{"formula": "zirconium ruthenium nitride ZrRuN2", "sg": "R-3m", "case": "(11-20) facet, 8.2 Å thick film", "xc": "MACE-MPA-0 (machine-learned potential)", "surface energy [J/m²]": 1.46}